crystal  space group  case  method  remark  result
Hf5Ge3  P63/mcm  Nb substituting for Hf (8-fold site), 1 in 20  r2SCAN+rVV10+SOC  doubtful: it includes the strain energy of another functional's geometry  substitution energy 0.0 eV
Al6CoRh2Ru3  C2/m, monoclinic  Ag replacing Ru (site 1 of 2), 1 in 6  DFT (LDA)  -  density of states within about 0.4 eV of the Fermi level 0.281 states/eV per atom
Nb3Rh7  C2/m  (100) surface, 13.7 Å film  HSE12s  -  work function 4.0 eV
Pt3S4Se4Sn  Cm, monoclinic  free-standing 2D crystal, 1 layer  optB88-vdW  doubtful  ionization potential 6.0 eV
Mg6CdZnO8  Cmmm  Cu substituting for Mg (site 2 of 2), 1 in 12  PET-OMat-S (machine-learned potential)  -  substitution energy 4.8 eV
Cu5Ge  C2/m  (100) surface, 11.4 Å film  HSE12s  doubtful: it includes the strain energy of another functional's geometry  surface energy 1.3 J/m²
Ca3Y  P4/nmm, tetragonal  -  DFT (r2SCAN)  -  lattice constant a 3.879 Å; lattice constant c 21.44 Å
(100) AuSi2SrZn surface  I-4m2, tetragonal  4.3 Å film  hybrid DFT (HSE06)  -  work function 3.5 eV
Ge6Na  Cmcm, orthorhombic  -  hybrid DFT (HSE06)  -  computed band gap 0.0 eV
(010) AuBaSbTe3 surface  P21/m, monoclinic  4.4 Å film  HSEsol  -  computed smallest direct gap 1.445 eV
YAg8  I4/mmm  -  DFT (PBEsol)  -  bulk modulus 103 GPa
La4AgZn3  P4/mmm  Mg substituting for Ag, 1 in 4  EV93  -  density of states within about 0.4 eV of the Fermi level 0.972 states/eV per atom
Ag2SnSiTe4  Fmm2  neutral Ag interstitial, 32-atom cell  hybrid DFT (HSE06)  -  computed widest gap near the Fermi level 0.914 eV; computed gap between filled and empty levels 0.000 eV
F6HHgLi2  C2/m, monoclinic  neutral Li interstitial, 30-atom cell  DFT (r2SCAN)  -  largest shift of a host atom 0.306 Å
C7GeSi7Sn  Cm, monoclinic  -  DFT (r2SCAN)  -  lattice constant a 10.78 Å; lattice constant b 3.192 Å; lattice constant c 11.33 Å
Lu4Ru7Ge6  Im-3m  -  MGGAC  -  density of states within about 0.4 eV of the Fermi level 0.679 states/eV per atom
ScTi4Ir5  P4/mmm  (110) surface, 8.3 Å film  DFT (r2SCAN)  -  work function 4.3 eV
ordered In0.875Al0.125P  Fmm2, orthorhombic  neutral P-on-In antisite (site 1 of 3), 32-atom cell, from the pure elements  DFT (PBEsol)  -  defect formation energy 2.2 eV
(10-10) Cu2In3Y3 surface  P-62m, hexagonal  12.9 Å film  DFT (LDA)  doubtful: it includes the strain energy of another functional's geometry  surface energy 1.5 J/m²
Zr2CoNiSb2  I-42d  (110) surface, 4.3 Å film  BEEF-vdW  -  work function 4.0 eV
Mo4S5Se2Te  -  sheet  HSEsol  doubtful  electron affinity 3.6 eV
L12 AuCu3  -  As replacing Cu, 1 in 24  DFT (r2SCAN)  -  substitution energy 0.8 eV
(101) AgAl3Mn2 surface  P4/mmm, tetragonal  10.7 Å film  DFT (r2SCAN)  -  computed band gap 0.0 eV
Al2InPdRh2Zr3  Amm2, orthorhombic  -  DFT (r2SCAN)  -  bulk modulus 147 GPa
(010) NbTa2W3 surface  Cmmm, orthorhombic  20.4 Å film  DFT (r2SCAN)  -  density of states within about 0.2 eV of the Fermi level 0.773 states/eV per atom
Mo3NbW2  Cmmm, orthorhombic  neutral W-on-Mo antisite (next to 4 Mo and 4 W), 36-atom cell, from the pure elements  hybrid DFT (HSE06)  doubtful: it includes the strain energy of another functional's geometry  defect formation energy -0.1 eV
Cd3Pb4SeTe6  P-1, triclinic  neutral Te-on-Pb antisite (next to 1 Se and 5 Te), 28-atom cell  vdW-DF3-opt1  -  computed gap between filled and empty levels 0.101 eV
Bi3P6Sb5Se2  Cm, monoclinic  -  DFT (PBEsol)  -  density 6.764 g/cm³; mean distance to the nearest neighbour 2.695 Å; lattice constant a 14.34 Å; lattice constant b 7.683 Å; lattice constant c 8.813 Å; β of the conventional cell 127.0 °
(110) L21 AlPd2Sc surface  -  11.1 Å film  vdW-DF-cx  doubtful: it includes the strain energy of another functional's geometry  surface energy 1.7 J/m²
Ca2IrMg3  P63/mmc, hexagonal  Na replacing Ca, 1 in 12  SG4  -  substitution energy 0.7 eV
ordered Mg0.25Zn0.75Se  P-43m, cubic  neutral vacant Se site, 32-atom cell, from the pure elements  PET-OMat-S (machine-learned potential)  -  defect formation energy 3.5 eV
AuAg2  Fddd  Cu substituting for Au, 1 in 8  r2SCAN+SOC  doubtful: it includes the strain energy of another functional's geometry  substitution energy 0.5 eV